DFT results

The (100) surface plane of YBaNO [Pca2_1, #29] (10.7 Å film) was studied in DFT-HSE06, where its avg. NN distance rNN equals 2.274 Å, its separation of the film's two opposite outermost atomic planes equals 8.430 Å and its shortest interatomic distance equals 2.110 Å.
The (010) surface plane of NiFeY2Ge4 [Amm2, #38] (8.2 Å film) was studied in DFT-r2SCAN, where its avg. NN distance rNN equals 2.463 Å, its separation of the film's two opposite outermost atomic planes equals 7.096 Å and its shortest interatomic distance equals 2.253 Å.
Within DFT-r2SCAN, the (100) surface plane of Fe2La3N3P2 [I4/mmm, #139] (7.5 Å film) is found to have an avg. NN distance rNN of 2.099 Å, a separation of the film's two opposite outermost atomic planes of 5.945 Å and a shortest interatomic distance of 1.715 Å.
Within DFT-r2SCAN, the (100) surface plane of Ru2YbGe2 [I4/mmm, #139] (4.2 Å film) is found to have an avg. NN distance rNN of 2.532 Å, a separation of the film's two opposite outermost atomic planes of 2.851 Å and a shortest interatomic distance of 2.457 Å.
Within DFT-r2SCAN, the (11-20) surface of IrCo2Ni [P-6m2] (7.8 Å film) is found to have an avg. NN distance rNN of 2.425 Å, a separation of the film's two opposite outermost atomic planes of 6.569 Å and a shortest interatomic distance of 2.342 Å.
Within DFT-r2SCAN, the (100) surface plane of Pt3Mo [I4/mmm, #139] (7.7 Å film) is found to have an avg. NN distance rNN of 2.650 Å, a separation of the film's two opposite outermost atomic planes of 5.907 Å and a shortest interatomic distance of 2.571 Å.
The (10-10) surface plane of CuMgSb [P6_3mc, #186] (3.7 Å film) was studied in DFT-r2SCAN, where its avg. NN distance rNN equals 2.587 Å, its separation of the film's two opposite outermost atomic planes equals 3.446 Å and its shortest interatomic distance equals 2.488 Å.
The (010) surface plane of Bi3SeS3 [P2_1/m, #11] (5.7 Å film) was studied in DFT-PBEsol, where its avg. NN distance rNN equals 2.581 Å, its separation of the film's two opposite outermost atomic planes equals 4.095 Å and its shortest interatomic distance equals 2.446 Å.
Within r2SCAN+rVV10, a sheet of LiSO3F [C2/m] (2 layers) is found to have an avg. NN distance rNN of 1.537 Å, an out-of-plane distance between the outermost atoms of 10.55 Å and an average layer-to-layer distance of 4.697 Å.
The (001) surface plane of IrNb [P2_1/m, #11] (4.9 Å film) was studied in DFT-PBEsol, where its avg. NN distance rNN equals 2.655 Å, its separation of the film's two opposite outermost atomic planes equals 2.615 Å and its shortest interatomic distance equals 2.655 Å.
Within DFT-r2SCAN, the (11-20) surface plane of GaAgAu2Sc4 [R-3m, #166] (4.7 Å film) is found to have an avg. NN distance rNN of 2.737 Å, a separation of the film's two opposite outermost atomic planes of 2.645 Å and a shortest interatomic distance of 2.675 Å.
The (110) surface plane of PbCa [P4/mmm, #123] (15.1 Å film) was studied in DFT-r2SCAN, where its avg. NN distance rNN equals 3.372 Å, its separation of the film's two opposite outermost atomic planes equals 12.89 Å and its shortest interatomic distance equals 3.351 Å.
Within DFT-HSE06, the (11-20) surface of SrZn2P2 [P-3m1] (4.0 Å film) is found to have an avg. NN distance rNN of 2.481 Å, a separation of the film's two opposite outermost atomic planes of 2.118 Å and a shortest interatomic distance of 2.348 Å.
The (11-20) surface plane of GaNiPdBa [R3m, #160] (4.3 Å film) was studied in DFT-r2SCAN, where its avg. NN distance rNN equals 2.555 Å, its separation of the film's two opposite outermost atomic planes equals 2.613 Å and its shortest interatomic distance equals 2.369 Å.
Within DFT-HSE06, the (100) surface plane of Zn3Mg2Se5 [I-4m2, #119] (4.1 Å film) is found to have an avg. NN distance rNN of 2.408 Å, a separation of the film's two opposite outermost atomic planes of 2.588 Å and a shortest interatomic distance of 2.373 Å.
Within DFT-r2SCAN, the (11-20) surface plane of GaNiTi4N2 [P-6m2, #187] (7.4 Å film) is found to have an avg. NN distance rNN of 2.137 Å, a separation of the film's two opposite outermost atomic planes of 5.901 Å and a shortest interatomic distance of 1.939 Å.
Within DFT-r2SCAN, the (0001) surface plane of Zn6IrCa2 [P-3m1, #164] (11.9 Å film) is found to have an avg. NN distance rNN of 2.670 Å, a separation of the film's two opposite outermost atomic planes of 10.02 Å and a shortest interatomic distance of 2.530 Å.
The (101) surface plane of AlPt5Mg4 [P4/mmm, #123] (8.6 Å film) was studied in DFT-r2SCAN, where its avg. NN distance rNN equals 2.617 Å, its separation of the film's two opposite outermost atomic planes equals 8.552 Å and its shortest interatomic distance equals 2.426 Å.
Within DFT-r2SCAN, the (110) surface plane of ZnNi2Mo [P4/mmm, #123] (5.6 Å film) is found to have an avg. NN distance rNN of 2.493 Å, a separation of the film's two opposite outermost atomic planes of 3.966 Å and a shortest interatomic distance of 2.437 Å.
The (10-10) surface plane of GaSc3O [P6_3/mmc, #194] (5.3 Å film) was studied in DFT-r2SCAN, where its avg. NN distance rNN equals 2.350 Å, its separation of the film's two opposite outermost atomic planes equals 3.591 Å and its shortest interatomic distance equals 2.202 Å.
Within r2SCAN+D3(BJ), a 2D slab of NbAuS3 [P2_1/m, #11] (2 layers) is found to have an avg. NN distance rNN of 2.363 Å, an out-of-plane distance between the outermost atoms of 14.62 Å and an average layer-to-layer distance of 8.663 Å.
The (100) surface plane of Cu2SiS3 [Cmc2_1, #36] (5.4 Å film) was studied in DFT-HSE06, where its avg. NN distance rNN equals 2.159 Å, its separation of the film's two opposite outermost atomic planes equals 3.665 Å and its shortest interatomic distance equals 2.087 Å.
Within HSE06+D3, a sheet of Cu2SnCl6 [R-3] (2 layers) is found to have an avg. NN distance rNN of 2.281 Å, an out-of-plane distance between the outermost atoms of 9.017 Å and an average layer-to-layer distance of 6.120 Å.
Within DFT-r2SCAN, the (010) surface of Ti3Se [Cmcm] (14.1 Å film) is found to have an avg. NN distance rNN of 2.581 Å, a separation of the film's two opposite outermost atomic planes of 12.85 Å and a shortest interatomic distance of 2.537 Å.